Simulation summary

| crystal | symmetry | case | method | D(E) averaged from about 0.4 eV below to about 0.4 eV above E_F [states/eV per atom] |
|---|---|---|---|---|
| SrPdNiZn | R3m | neutral Zn-on-Pd antisite, 32-atom cell | r2SCAN+rVV10 | 0.480 |
| LaPdGa | P-62m, hexagonal | In_Pd (next to 3 Ga and 6 La), x_In = 16.7% | HSE | 0.527 |